1. half-Heusler CuCdSb: PBEsol G-modulus 27 GPa, elastic modulus (E) 73 GPa
2. orthorhombic Ba2PdGaSiP (space group Pmm2): r2SCAN+rVV10 G-modulus 37 GPa, elastic modulus (E) 93 GPa
3. tetragonal AgCuMgSiTe4 (space group I-4): r2SCAN+rVV10 G-modulus 18 GPa, elastic modulus (E) 48 GPa
4. rhombohedral VFe4Co3 (space group R-3m): r²SCAN G-modulus 110 GPa, elastic modulus (E) 276 GPa
5. ScRhO3 (space group P21/c): r²SCAN G-modulus 81 GPa, elastic modulus (E) 215 GPa
6. rhombohedral Co2TcO4(OH)3 (space group R-3): r2SCAN+U+rVV10 G-modulus 16 GPa, elastic modulus (E) 43 GPa
7. monoclinic ZnZr6N3 (space group P2_1/m): r²SCAN G-modulus 83 GPa, elastic modulus (E) 210 GPa
8. orthorhombic Sr3Sn5 (space group Cmcm): r²SCAN G-modulus 21 GPa, elastic modulus (E) 52 GPa
9. tetragonal PbNi6O7 (space group P4/nmm): r2SCAN+U G-modulus 55 GPa, elastic modulus (E) 134 GPa
10. orthorhombic BaCu2O4 (space group Pnma): PBEsol G-modulus 25 GPa, elastic modulus (E) 66 GPa
11. tetragonal CaScSb (space group P4/nmm): PBEsol G-modulus 31 GPa, elastic modulus (E) 77 GPa
12. Hf4AsN4Te (space group P-3m1): r²SCAN G-modulus 71 GPa, elastic modulus (E) 184 GPa
13. tetragonal TiTaO4 (space group I4_1md): r²SCAN G-modulus 100 GPa, elastic modulus (E) 261 GPa
14. LuScO3 (space group P-1): r²SCAN G-modulus 77 GPa, elastic modulus (E) 200 GPa
15. cubic LiNiSn (space group F-43m): r2SCAN+rVV10 G-modulus 21 GPa, elastic modulus (E) 57 GPa
16. orthorhombic NbMo2Te5I (space group Pmmn): r²SCAN G-modulus 20 GPa, elastic modulus (E) 49 GPa